According to PET-MAD-S 1.6 (machine-learned potential), Nb<sub>2</sub>Pt<sub>2</sub>Ag<sub>5</sub>Pd<sub>3</sub> [Cm, No. 8] has a Voigt–Reuss–Hill shear modulus of 41.74 GPa, an E<sub>VRH</sub> of 113.5 GPa, a max. Γ phonon freq. (computed cell) of 198.0 cm⁻¹, an energy of mixing ΔE<sub>mix</sub> (reference states: NbPtPd<sub>4</sub> and NbPtAg<sub>4</sub>, both in space group Cmmm) of -9.560 meV atom⁻¹, a Poisson's ratio from the Hill-averaged bulk and shear moduli of 0.359 and a speed of sound (longitudinal, polycrystalline) of 3.956 km s⁻¹. According to r2SCAN meta-GGA, the point defect Se<sub>Br</sub> in Rb<sub>2</sub>TeBr<sub>4</sub>I<sub>2</sub> [I4/m, No. 87] (1 in 20) has a calculated widest DOS gap near the Fermi level E<sub>F</sub> of 1.231 eV and a calculated energy separation between the highest filled and lowest empty states of 0.473 eV. According to HSE06 hybrid DFT, the neutral point defect Se<sub>S</sub> in KBiSSe [R3m, No. 160] (28-atom cell, from the pure elements) has a defect formation energy of 0.01 eV. At the LDA (VWN) level, a 2D form of Ti<sub>2</sub>PSe<sub>2</sub> [R-3m, No. 166] (1 layer) shows a density of states within about 0.2 eV of the Fermi energy of 0.411 states/eV per atom.